When the surface reaction (CH$_3$)$_3$CNH$_2$_ads → CH$_3$C(CH$_2$)(CH$_3$)NH$_2$_ads + H_ads on Rh(111) with 3.0 × 10¹⁴ cm⁻² of preadsorbed PF$_3$ (1.01 nm² of surface per periodic cell) is calculated with rev-vdW-DF2 (remark: this method missed its lab check on clean surfaces' barriers), the activation barrier from the adsorbed reactant is 0.81 eV and the energy of the transition state less that on the clean surface, both relative to the gas is -0.07 eV.
When the reaction MoI4* → MoI3* + I* on Si-terminated tetragonal MoSi2(112) precovered with 4.0 N(CH3)2 per nm² (1.24 nm² cell) is calculated with rev-vdW-DF2 (remark: this method missed its lab check on clean surfaces' barriers; it may split as it lands; the saddle has no imaginary mode on a rigid slab; the layer rearranges into a higher form than its reference, and a lower one may exist), the activation barrier from the adsorbed reactant is 0.93 eV.
When MoO$_2$I$_2$(a) → MoO$_2$I(a) + I(a) on the Mo(321) surface with a preadsorbed iodine density of 5.4 atoms/nm² (1.11 nm² of surface per periodic cell) is calculated with rev-vdW-DF2 (remark: this method missed its lab check on clean surfaces' barriers; the layer rearranges into a higher form than its reference, and a lower one may exist; the saddle has no imaginary mode on a rigid slab), the activation barrier from the adsorbed reactant is 1.44 eV.
When the decomposition of NbCl$_5$* to NbCl$_4$* + Cl* over silicon-terminated NbSi$_2$(10$\bar{1}$2) with preadsorbed hydrogen (9.8 atoms/nm²) (1.53 nm² of surface per periodic cell) is calculated with RPBE//rev-vdW-DF2 (remark: the surface itself rearranges; the layer rearranges into a higher form than its reference, and a lower one may exist; the reactant is unbound in this method, so this means little), the activation barrier from the adsorbed reactant is 0.20 eV.
We ran optB88-vdW//rev-vdW-DF2 on the dissociation of adsorbed C$_2$H$_2$ into adsorbed CHC and H on Al/Ir-terminated IrAl(110) with 15.6 preadsorbed Al atoms per nm² (1.02 nm² of surface per periodic cell) (remark: the same calculation in rev-vdW-DF2 missed its lab check on clean surfaces' barriers) and found that its activation barrier from the adsorbed reactant is 1.78 eV, its reverse activation barrier from the separately adsorbed products is 0.91 eV, its energy of the transition state relative to the gas-phase reactant is -0.37 eV and its energy of the transition state less that on the clean surface, both relative to the gas is 0.49 eV.
When the dissociation of adsorbed CH$_2$NCHCH into adsorbed CHCHN and CH$_2$ on the Al-terminated Ni$_2$Al$_3$(10$\bar{1}$1) surface is calculated with rev-vdW-DF2 (remark: this method missed its lab check), the activation barrier from the adsorbed reactant is 1.16 eV.
We ran r2SCAN+rVV10//rev-vdW-DF2 on Al(C$_2$H$_5$)Cl$_2$(ads) → Al(C$_2$H$_5$)Cl(ads) + Cl(ads) on Al/Cu-terminated θ-CuAl$_2$(101) (remark: the same calculation in rev-vdW-DF2 missed its lab check) and found that its activation barrier from the adsorbed reactant is 0.05 eV and its energy of the transition state relative to the gas-phase reactant is -1.67 eV.
When the reaction Ru(acac)2(CO)* → Ru(acac)(CO)* + acac* on Al/Ru-terminated RuAl(110) (acac: acetylacetonate) is calculated with RPBE//rev-vdW-DF2, the activation barrier from the adsorbed reactant is 0.19 eV.